Calculated properties

CuAu-I AlGaAs$_{2}$, under uniaxial strain of -0.8% in the [001] direction by CHGNet 0.3.0 (machine-learned potential) → strain-induced change in total energy 0.120 meV per atom, tension-positive uniaxial stress -0.158 GPa
cuprite (Cu$_{2}$O), (001) in-plane biaxial strain of +1.5% by DFT-LDA → strain-induced change in total energy 0.739 meV per atom, avg. in-plane stress (+ = tension) 0.655 GPa
sphalerite (ZnS), under uniaxial strain of -2.4% in the [111] direction, other dimensions fixed by Stillinger-Weber (force field) → strain-induced change in total energy 4.814 meV per atom, tension-positive uniaxial stress -3.647 GPa
In2AlN3 (space group I-4m2), +1.2% uniaxial strain along [001] by PET-OMat-S (machine-learned potential) → strain-induced change in total energy 0.719 meV per atom, tension-positive uniaxial stress 1.359 GPa
InGaN2 (space group P-4m2), -1% biaxial strain in the (110) plane by DFT (PBE) → strain-induced change in total energy 1.709 meV per atom, avg. in-plane stress (+ = tension) -1.882 GPa
OsAl2 (space group I4/mmm), +0.5% biaxial strain in the (110) plane by DFT-LDA → strain-induced change in total energy 0.957 meV per atom, avg. in-plane stress (+ = tension) 2.274 GPa
wurtzite InN (space group P63mc), +1% uniaxial strain along [0001] by GFN1-xTB (tight binding) → strain-induced change in total energy 0.538 meV per atom, tension-positive uniaxial stress 0.985 GPa
Al$_{3}$PSb$_{2}$ (space group #119), +1.12% [001]/[100] shear strain by PET-MAD-S 1.6+D3(BJ) (machine-learned potential) → strain-induced change in total energy 0.462 meV per atom, τ$_{shear}$ 0.506 GPa
hexagonal LaCl$_{3}$, (0001) in-plane biaxial strain of -1.5% by DFT (PBEsol) → strain-induced change in total energy 1.961 meV per atom, avg. in-plane stress (+ = tension) -0.712 GPa
galena (PbS) (space group Fm-3m), +3% biaxial strain in the (001) plane, other dimensions held by LAK → strain-induced change in total energy 19.34 meV per atom, avg. in-plane stress (+ = tension) 3.362 GPa
C (space group R-3m), -4.5% biaxial strain in the (0001) plane, other dimensions held by DFT-LDA → strain-induced change in total energy 159.6 meV per atom, avg. in-plane stress (+ = tension) -70.77 GPa
AuGa2 (space group Fm-3m), +3% biaxial strain in the (001) plane, other dimensions held by DFT (r2SCAN) (remark: doubtful) → strain-induced change in total energy 18.62 meV per atom